DFT results

When NaFeSn3O8 [Cm] is calculated with PBE+U, the energy of formation is -1.99 eV per atom. We ran DFT-PBE on CrGeTe2 [Pnnm] (-0.8% equibiaxial strain in (001)) and found that its volume is 25.3 Å³ per atom. When K5SnAs3 [P21/c] is calculated with DFT-PBEsol, the hole mass (harmonic mean over directions) is 0.373 m_e. When rock-salt ZnTe [Fm-3m] is calculated with CHGNet 0.3.0 (machine-learned potential), the bulk modulus is 44 GPa. Measurements on ZnTe (zincblende, F-43m) find a bulk modulus of 51 GPa. We ran DFT-PBEsol on CuGaO2 [R3m] (+1% uniaxial strain along [1-100]) and found that its density of states within about 0.2 eV of the Fermi level is 0.353 states/eV per atom, its mean Fermi velocity is 1.798 10⁵ m/s, its energy relative to the unstrained cell is 0.160 meV/atom and its uniaxial stress, positive in tension is 0.685 GPa. We ran rev-vdW-DF2 on Sc2Ge2Te5 [P-3m1] (-1% equibiaxial strain in (11-20)) and found that its volume is 28.1 Å³ per atom. We ran DFT-PBEsol on Al3AsSb2 [P3m1] (-1.5% equibiaxial strain in (11-20)) (remark: doubtful: it includes the strain energy of another functional's geometry) and found that its energy relative to the unstrained cell is -2.371 meV/atom. When ordered Ga0.2Al0.8As [I-4] (at the lattice parameters of GaAl4P5) is calculated with DFT-PBE, the mean distance to the nearest neighbour is 2.383 Å and the mean distance from the As site to its 4 nearest neighbours is 2.384 Å.